DFT (r2SCAN) run on bixbyite In₂O₃, Sn substitutional on In complexed with an O vacancy (Sn_In–V_O), 6-fold O-coordinated In site, mean distance 2.19 Å, total magnetic moment 1 μB for q = +2 and 0 μB for q = +1 (remark: one charge is never the lowest (negative U); the pair isn't bound at some charges; such values missed their lab check) finished: relaxation energy (charge +2, from the geometry of charge +1) = 0.70 eV, Huang Rhys factor (charge +2, from the geometry of charge +1) = 31, effective phonon energy (charge +2, along the +2/+1 configuration coordinate) = 17 meV, effective phonon energy (charge +1, along the +2/+1 configuration coordinate) = 18 meV